{"formula": "cyclo[CH(O)CHCHCHCH]* → C5H5* + O* on the Ru(0001) surface", "xc": "harmonic transition-state theory on r²SCAN+rVV10//rev-vdW-DF2", "remark": "the same calculation in rev-vdW-DF2 missed its lab check on barriers", "log10 k_fwd (s⁻¹) at 200 °C": 10.5, "log10 k_fwd (s⁻¹) at 300 °C": 10.9, "log10 k_fwd (s⁻¹) at 400 °C": 11.2, "300 °C reverse rate constant per site at unit coverages, log10(k/s⁻¹)": -4.1}
{"formula": "orthorhombic Ni1 Si1", "sg": "Pnma", "case": "F bound to the Ni vacancy, Ni vacancy creation plus F insertion beside 2 Si, chemical potentials set by F2 gas and pure nickel", "xc": "DFT (r2SCAN)", "remark": "not checked against measurements", "E_sol (no ZPE) [eV]": 0.78, "solution energy E_sol including zero-point energy [eV]": 0.80}
{"formula": "tetragonal La1 P2 Ru2", "sg": "I4/mmm", "case": "DFT-r2SCAN optimised crystal structure", "xc": "r²SCAN + spin-orbit coupling + Boltzmann transport with a constant mean free path", "remark": "the same calculation in r2SCAN missed its lab check", "295 K ordinary Hall coeff. (low field, B along a, − for electrons, + for holes) [×10⁻¹⁰ m³/C]": 1.24, "ordinary part of the weak-field Hall coefficient at 295 K for H//c (RH < 0 if electron-like) [×10⁻¹⁰ m³/C]": -3.48, "low-field ordinary Hall constant at 295 K, averaged over field directions (positive if hole-like) [×10⁻¹⁰ m³/C]": -0.332}
{"formula": "hexagonal GaN", "case": "Rh interstitial defect (Rh_i), overall spin moment 2 μB when the defect charge is +1, 1 μB when it is 0", "xc": "hybrid DFT (HSE06)", "remark": "one vibration describes it poorly; such barriers missed their lab check, and real ones can be far lower", "classical barrier for electron capture at charge state +1 (configuration-coordinate diagram) [eV]": 0.20}
{"formula": "gas-phase EI fragmentation pathway AsHF2 + e⁻ → AsF2 + H⁺ + 2e⁻", "xc": "ωB97M-V//ωB97X-D3(BJ)", "remark": "not checked against measurements", "0 K thermochemical limit for the reaction [eV]": 16.27}
{"formula": "gaseous Rh(NMe2)", "case": "name: (dimethylamido)rhodium", "xc": "r²SCAN-D4//ωB97X-D3(BJ)", "remark": "not checked against measurements", "vertical IE [eV]": 6.73, "EA_v [eV]": 0.75, "electron affinity E(optimized neutral) − E(optimized anion) [eV]": 0.77, "vertical photodetachment energy of the anion [eV]": 0.85}
{"formula": "individual copper adatom on a two-monolayer pseudomorphic titanium film on Ta(110)", "xc": "transition-state theory on PBEsol", "remark": "not checked against measurements; the added element's arrangement is assumed", "site-to-site jump frequency per path along the easiest direction at 25 °C [s⁻¹]": 1.1e+08, "site-to-site jump frequency per path along the easiest direction at 100 °C [s⁻¹]": 7.6e+08, "site-to-site jump frequency per path along the easiest direction at 250 °C [s⁻¹]": 7.1e+09, "site-to-site jump frequency per path along the easiest direction at 400 °C [s⁻¹]": 2.4e+10}
{"formula": "the gas-phase dissociative ionization e⁻ + Hmmp → mmp + H⁺ + 2 e⁻", "case": "parent molecule: 1-methoxy-2-methyl-2-propanol, mmp: 1-methoxy-2-methyl-2-propoxyl radical", "xc": "B2GP-PLYP-D3(BJ)//ωB97X-D3(BJ)", "remark": "this method's mean absolute error is over its lab check's limit", "0 K thermochemical limit for the reaction [eV]": 18.07}
{"formula": "Ir(cyclo-CCH2CH2CHCHCH2CH2CH)* → Ir* + cyclo-CCH2CH2CHCHCH2CH2CH* on Ir(111)", "xc": "optB88-vdW//rev-vdW-DF2", "remark": "the same calculation in rev-vdW-DF2 missed its lab check; the barrier may be too low, as DFT didn't follow the whole path; a much lower path may exist; DFT didn't follow the whole path", "activation barrier relative to the adsorbed reactant [eV]": 1.72}
{"formula": "4H-SiC(0001), with one H on each top Si atom", "case": "reaction Si-H* + HfCl4 → Si-HfCl3* + HCl, 0.98 nm² cell", "xc": "optB88-vdW//r²SCAN+rVV10", "remark": "r2SCAN+rVV10 missed its lab check on barriers; on the hexagonally stacked one of this polytype's two terraces", "surface reaction barrier starting from the adsorbed state [eV]": 2.79, "transition-state energy relative to the separated reactants [eV]": 2.35}
{"formula": "reactant complex for C6H5NH2 + cyclo[OSiH2OSiH2OSiH2OSiH2] → C6H5NHSiH2OSiH2OSiH2OSiH2OH in the gas phase", "case": "singlet; second reactant: a molecular model of a siloxane ring of four Si; surface modeled: silica", "xc": "r²SCAN-D4//ωB97X-D3(BJ)", "remark": "not checked against measurements", "enthalpy relative to the separated reactants at 298 K [kJ/mol]": -28.9}
{"formula": "diamond-cubic Ge", "sg": "Fd-3m", "case": "O on Ge's site", "xc": "DFT (r2SCAN)", "Q_Bader(O), q = 0 [e]": -1.22, "Q_Bader(O), q = -1 [e]": -1.27, "Q_Bader(O), q = -2 [e]": -1.28}
{"formula": "amorphous In-Zn oxide (In:Zn = 1:5)", "case": "interstitial H (charge 0; as H on metal; nearest metals Zn at 1.7 Å, Zn at 1.7 Å, Zn at 2.4 Å, Zn at 2.7 Å and Zn at 2.8 Å)", "xc": "LAK on r²SCAN geometries", "remark": "not checked against measurements; a learned potential made the glass; this form is never the stable one in HSE06", "rms width of the whole ESR spectrum from In, Ga and H hyperfine coupling [mT]": 9.4, "overall ESR hyperfine broadening from In, Ga and H nuclei (standard deviation σ, single dominant nucleus excluded) [mT]": 1.3, "normalized participation ratio of the spin density (~150-atom cell)": 0.075}
{"formula": "HfSiO4", "sg": "I41/amd", "case": "interstitial H next to interstitial H, in its lowest form at each charge", "xc": "hybrid DFT (HSE06)", "remark": "not checked against measurements", "(0/-2) charge transition level above the VBM at -1.5% hydrostatic volume change [eV]": 5.537, "(0/-2) charge transition level above the VBM at +1.5% hydrostatic volume change [eV]": 5.510, "ε(0/-2) − E_VBM at -2% biaxial (001) strain [eV]": 5.374, "ε(0/-2) − E_VBM at +2% biaxial (001) strain [eV]": 5.660, "(0/-2) charge transition level above the VBM at -1% strain under uniaxial stress along [100], most favorable defect orientation [eV]": 5.490, "(0/-2) charge transition level above the VBM at +1% strain under uniaxial stress along [100], most favorable defect orientation [eV]": 5.561}
{"formula": "substrate-free HfO2 film 3 cation layers thick, cut parallel to the (-111) plane of the monoclinic P21/c crystal", "case": "clean surface", "xc": "HSE06 on r²SCAN+rVV10 geometries", "remark": "not checked against measurements; the k-mesh can miss a band edge", "ionization energy averaged over both surfaces [eV]": 7.54, "electron affinity E_vac − EC (avg. of both sides) [eV]": 1.99, "computed Eg (counting any surface states) [eV]": 5.55}
{"formula": "reaction NH2* + O* → NH* + OH* on the Mo(110) surface", "xc": "harmonic transition-state theory on rev-vdW-DF2", "remark": "this method missed its lab check on barriers", "log10 of the forward rate constant in s⁻¹ at 200 °C, per site at unit coverages": 3.7, "log10 of the forward rate constant in s⁻¹ at 300 °C, per site at unit coverages": 5.3, "log10 of the forward rate constant in s⁻¹ at 400 °C, per site at unit coverages": 6.4, "300 °C reverse rate constant per site at unit coverages, log10(k/s⁻¹)": 6.7}